Q: What does HSE give for ZnCdAc4O8 (Cmmm, #65) (remark: doubtful: the cell and its end members may not have kept one structure)?
A: The excess enthalpy over a mechanical mixture of I4/mmm ZnAc2O4 and I4/mmm CdAc2O4 is -0.169 meV/atom.